Simulation summary

## amorphous InGaZnO4, Ga atom (neighbours O at 1.88, 1.90, 1.95 and 2.01 Å; H at 1.67 Å; nearest metal In at 2.95 Å; 1.67 Å from the defect) at an O vacancy holding two H (charge 0; as two H on metals; the missing O was bonded to 2 In, 1 Ga and 1 Zn; nearest metals Ga at 2.1 Å, In at 2.2 Å, Zn at 2.3 Å, In at 2.5 Å and Zn at 3.2 Å)
DFT-r2SCAN results
remark: not checked against measurements; a learned potential made the glass; with the core hole its sign may differ
initial-state Ga 1s binding-energy shift (relative to its element's mean in the defect-free film): 0.30 eV
initial-state Ga 1s binding-energy shift (relative to the same atom without the defect): 0.28 eV